First-principles data

## betaI-CoLi<sub>2</sub>SiO<sub>4</sub>
r2SCAN+U results
G-modulus: 47.1 GPa
tensile modulus: 122 GPa
transverse contraction ratio: 0.29
ρ: 3.34 g/cm³
bulk modulus B: 96.3 GPa
universal anisotropy factor A<sub>U</sub>: 0.08

## ZnPt<sub>2</sub>Y (Pnma)
r2SCAN results
ρλ figure of merit along the worst transport axis: 24.8 ×10⁻¹⁶ Ω m²